Calculated properties

| crystal | case | functional | remark | screening part of ΔBE(N 1s) vs. avg. BE inside defect-free GaN [eV] |
|---|---|---|---|---|
| Al2O3 on GaN(0001) | N atom (bonded to 4 Ga at 1.88 to 2.10 Å; 2.5 Å from the defect's centre; 3.6 Å into the GaN from the interface at the Ga face (0001) of GaN) at a Ga vacancy (charge -3; 6.1 Å into the GaN from the interface at the Ga face (0001) of GaN) in a stack | PBEsol ΔSCF on HSE06 geometries | atoms' shifts narrowly missed their lab check; one small model of the interface; the glass has partly ordered | 0.12 |